Computed values

| crystal | case | theory | remark | initial-state energy EIS referenced to the isolated neutral passivated dangling bond and H2(g) [eV] | ETS − [E(neutral passivated site) + E(H2, gas)] [eV] | energy of the reaction end point, taking the isolated charge-neutral passivated site plus H2(g) as zero [eV] |
|---|---|---|---|---|---|---|
| Ga3≡N• dangling bond near the SiO2/polar Al0.25Ga0.75N interfaces | 1.0 Å into the Al0.25Ga0.75N from interface 2, the N face, (000-1), of Al0.25Ga0.75N against SiO2, total charge 0, reaction: N-H + H′2 → N-H′ + HH′ | r2SCAN+rVV10 | one path at one site in one model; not checked against measurements | -0.12 | 3.27 | -0.12 |